Computed values

DFT-PBEsol predicts that the (110) surface of Ta4Ru5Zn (space group P4/mmm) (4.5 Å film) (remark: doubtful) has an average DOS within approximately ±0.2 eV of the Fermi level of 0.766 states/eV per atom.